Crystal; Space group; Method; Volume [Å³ per atom]
ordered Sr₀.₅Ca₀.₅O; I4₁/amd; r2SCAN; 15.6
ordered Sn₀.₂₅Si₀.₇₅Se₂; C2; HSE06; 28.4
Co5InAl4; P4/mmm; SevenNet-0 (machine-learned potential); 12.3
Pb₂V₃Ti₃O; P1; PBEsol; 15.1
BiMg₅; R32; MACE-MPA-0 (machine-learned potential); 24.3
In2PSb; Ima2; r2SCAN; 30.3
ordered Mg₀.₂₅Zn₀.₇₅S₀.₂₅Se₀.₇₅; Cm; PBEsol; 22.4
W₃Ta₅; R32; PET-OMAD-S (machine-learned potential); 17.2